Calculated properties

r2SCAN run on baddeleyite-type hafnium dioxide, In–Ta complex (In_Hf–Ta_Hf) finished: lowest energy found at a separation of 4.54 Å relative to the nearest-neighbor pair (charge state 0) = 0.15 eV
r2SCAN run on 3C-carborundum (space group F-43m), Al–N complex (Al_Si–N_C) finished: lowest energy found at a separation of 3.61 Å relative to the nearest-neighbor pair (charge state 0) = 0.67 eV